{"formula": "CrVO4-type InVO4", "xc": "DFT-r2SCAN", "V_zz(In) [×10²¹ V/m²]": 5.18, "(V_xx − V_yy)/V_zz at the In site": 0.03, "size of the In NMR quadrupolar coupling C_Q [MHz]": 96.7, "In NQR frequency ν_NQR (highest line) [MHz]": 16.1, "V_zz(V) [×10²¹ V/m²]": -0.94, "(V_xx − V_yy)/V_zz at the V site": 0.19}
{"formula": "RbAg4Br7", "sg": "Immm, #71", "xc": "r2SCAN+rVV10", "interband contribution to ε_2 at 0.5 eV": 13, "interband contribution to ε_2 at 0.75 eV": 4.3, "interband contribution to ε_2 at 1 eV": 9.2, "interband contribution to ε_2 at 1.25 eV": 7.8, "interband contribution to ε_2 at 1.5 eV": 1.2, "interband contribution to ε_2 at 2 eV": 0.84}